Calculated properties

According to r2SCAN+rVV10, the (100) surface of NbBr4 in C2/m (ending in Br over Br and 2 Br, from the bulk band edges) has an ionization energy of 6.27 eV.
At the DFT-HSE06 level, Hf on Ge's site next to Hf on Ge's site in α-quartz GeO2 in P3121 shows a binding energy (positive if they attract) (Hf_Ge(0) + Hf_Ge(+1) → Hf_Ge–Hf_Ge(+1)) of 0.49 eV and a binding energy (positive if they attract) (Hf_Ge(0) + Hf_Ge(0) → Hf_Ge–Hf_Ge(0)) of -0.15 eV.
At the CCSD(T) embedded in RPA+ level, O vacancy hopping in θ-Al<sub>2</sub>O<sub>3</sub> (+2 charge state) (remark: not checked against measurements) shows a migration barrier (one hop, over the third shortest distance, 2.70 Å) of 2.79 eV.
At the DFT-HSE06 level, the Zr-vacancy pair (Zr<sub>In</sub>–V<sub>O</sub>) in c-In<sub>2</sub>O<sub>3</sub> (remark: shallow levels aren't counted) shows a highest stable charge of 3 e and a lowest stable charge of 1 e.
According to r2SCAN with HSE06 band edges, Al on the Si site (Al<sub>Si</sub>) in BeAl<sub>2</sub>SiN<sub>4</sub> in #121 (in the growth that favours it most) (remark: further charges may be stable) has a formation energy with Fermi level in mid gap of 1.20 eV.
According to DFT-r2SCAN, Ti<sub>3</sub>B<sub>2</sub> (100) in #127 (terminated by Ti over B) has a moment within spheres of topmost atoms (Ti) of 0.00 μB.
At the PBE0 level, the C-Cu pair (C<sub>Si</sub>–Cu<sub>i</sub>) in alpha-quartz SiO<sub>2</sub> (remark: the host may rearrange around C_Si–Cu_i(-1); C_Si–Cu_i can rearrange into a lower defect; the host may rearrange around Cu_i(-1)) shows a binding energy (positive if they attract) (C_Si(0) + Cu_i(-1) → C_Si–Cu_i(-1)) of 1.85 eV.
According to DFT-r2SCAN, a dilute B substitutional on Si (B<sub>Si</sub>) in A15 V<sub>3</sub>Si has a heat of solution at saturation of 1.84 eV and a change of volume of -6.3 Å³ per solute atom.